r2SCAN meta-GGA run on CaTa2O6(010) slab in Pbcn finished: surface formation energy = 1.1 J/m^2
r2SCAN meta-GGA run on LiBi3SiO7(10-10) slab in P63 (remark: perhaps lowered by a distortion) finished: surface formation energy = 0.5 J/m^2
r2SCAN meta-GGA run on indium β-alumina (InAl11O17), (0001) face (remark: may be polar) finished: surface formation energy = 1.4 J/m^2
r2SCAN meta-GGA run on CdIr2Se4 in Fd-3m, (110) surface (remark: may be polar) finished: surface formation energy = 1.0 J/m^2
r2SCAN meta-GGA run on Ge in P43212, (101) surface finished: surface formation energy = 0.8 J/m^2; vs measured: Ge (Fd-3m): surface energy 1.06 J/m² ({111} implied)
r2SCAN meta-GGA run on MnCo2(001) slab in I4/mmm finished: surface formation energy = 2.3 J/m^2
r2SCAN meta-GGA run on KLiGdF5(011) slab in P21/c finished: surface formation energy = 0.5 J/m^2
r2SCAN meta-GGA run on Ba2Sc3Sn2O2(105) slab in I4/mmm finished: surface formation energy = 0.7 J/m^2